DFT results

Compound; Case; Theory; HOMO level of the slab before the etch step (E_vac = 0) [eV]; Vacuum-referenced lowest unoccupied eigenvalue of the slab prior to the step [eV]; Outward dipole moment of the cell with the products adsorbed, relative to the unreacted surface [e Å]
single-silanol-terminated (101) surface of α-cristobalite SiO2 with a hydroxyl density of 4.9 nm⁻²; "etch step (*O)2GeF2 + HF(g) → (*O)GeF3 + *OH (HF breaking the Ge-O back bond; once the site has reacted with 1 HF; Ge in place of the reacting Si atom), 1.63 nm² surface cell"; r2SCAN+rVV10; -8.33; -2.11; 0.24